We ran rev-vdW-DF2 on the reaction Ti(N(CH3)2)4* → Ti(N(CH3)2)3* + N(CH3)2* on Si-terminated C54-TiSi2(111) precovered with 17.6 Ti per nm² (1.82 nm² cell) (remark: this method missed its lab check on clean surfaces' barriers; the barrier may be too high, as the path starts above the reactants' lowest state; the program warned about an electronic state) and found that its energy of the transition state relative to the gas-phase reactant is -2.98 eV.
We ran RPBE//rev-vdW-DF2 on the reaction Ru(chd)(CO)3* → Ru(cyclo[CH2CHCHCHCHCH])(CO)3* + H* on Ru(0001) precovered with 7.5 NH per nm² (1.59 nm² cell, chd: 1,3-cyclohexadiene) (remark: a lower path, on which other bonds change too, may exist) and found that its energy of the transition state relative to the gas-phase reactant is 2.38 eV and its energy of the transition state less that on the clean surface, both relative to the gas is 2.66 eV.
When the reaction HCl* → Cl* + H* on Mo(110) precovered with 5.3 C per nm² (1.12 nm² cell) is calculated with r2SCAN+rVV10//rev-vdW-DF2 (remark: the same calculation in rev-vdW-DF2 missed its lab check on clean surfaces' barriers; the layer has a lower arrangement that the search missed; any barrier to entering the layer is left out; the saddle is mainly another motion than the bond's breaking), the energy of the transition state relative to the gas-phase reactant is -0.39 eV.
We ran rev-vdW-DF2 on the surface reaction (CH<sub>3</sub>)<sub>3</sub>CNH<sub>2</sub>_ads → CH<sub>3</sub>C(CH<sub>2</sub>)(CH<sub>3</sub>)NH<sub>2</sub>_ads + H_ads on Ir(111) with 11.6 × 10¹⁴ cm⁻² of preadsorbed F (supercell area of 1.03 nm²) (remark: this method missed its lab check on clean surfaces' barriers; any barrier to entering the layer is left out) and found that its energy of the transition state relative to the gas-phase reactant is -2.99 eV.
We ran optB88-vdW//rev-vdW-DF2 on Si<sub>3</sub>H<sub>8</sub>* → SiH<sub>3</sub>SiH<sub>2</sub>SiH<sub>2</sub>* + H* on the Si-terminated CoSi<sub>2</sub>(111) surface (remark: the same calculation in rev-vdW-DF2 missed its lab check; the saddle is mainly another motion than the bond's breaking) and found that its energy of the transition state relative to the gas-phase reactant is -0.26 eV.
When the reaction SiBr2Cl2* → SiBrCl2* + Br* on Si-terminated tetragonal WSi2(112) is calculated with RPBE//rev-vdW-DF2, the energy of the transition state relative to the gas-phase reactant is 0.84 eV.
We ran r2SCAN+rVV10//rev-vdW-DF2 on the reaction AlH2(acac)* → AlH(acac)* + H* on Ni(111) (acac: acetylacetonate) (remark: the same calculation in rev-vdW-DF2 missed its lab check) and found that its energy of the transition state relative to the gas-phase reactant is -2.48 eV.
We ran optB88-vdW//rev-vdW-DF2 on the splitting of adsorbed O<sub>2</sub> into 2 adsorbed oxygen atoms on the rhodium (111) surface carrying 3.0 CH<sub>2</sub>CHCH<sub>2</sub> species per square nanometer (supercell area of 1.01 nm²) (remark: the same calculation in rev-vdW-DF2 missed its lab check on clean surfaces' barriers; any barrier to entering the layer is left out) and found that its energy of the transition state relative to the gas-phase reactant is -1.86 eV.
When the reaction SiH3N(CH3)2* → N(CH3)2* + SiH3* on Si-terminated IrSi(011) (axes b < a < c) precovered with 3.8 PF3 per nm² (supercell area of 1.57 nm²) is calculated with RPBE//rev-vdW-DF2 (remark: only an estimate, as no saddle converged), the energy of the transition state relative to the gas-phase reactant is 2.04 eV.
When the reaction Cu(hfac)2* → Cu(hfac)* + hfac* on Al-terminated θ-CuAl2(001) precovered with 3.8 CH3 per nm² (1.83 nm² cell, hfac: hexafluoroacetylacetonate) is calculated with rev-vdW-DF2 (remark: this method missed its lab check on clean surfaces' barriers; the saddle has no imaginary mode on a rigid slab; the surface itself rearranges; the search may have missed a lower arrangement of the layer), the energy of the transition state relative to the gas-phase reactant is -5.55 eV.
We ran RPBE//rev-vdW-DF2 on the reaction cyclo[CH2CH2CH2CHCH]* → cyclo[CH2CH2CHCHCH]* + H* on Mo/Si-terminated tetragonal MoSi2(110) and found that its energy of the transition state relative to the gas-phase reactant is 0.87 eV.